With HSE06, we obtain for the random-alloy phase of CdMgTe (Cd content 48.6%) (F-43m) a computed band gap with spin-orbit coupling of 2.14 eV and a computed gap bowing of 0.29 eV.